First-principles data

* TiTa2Nb4 (space group C2/m), on the lattice of TiTa2W4: GGA-PBEsol density of states within about 0.2 eV of the Fermi level 1.446 states/eV per atom
* Pd5Ru (space group C2/m): HSE computed band gap 0.00 eV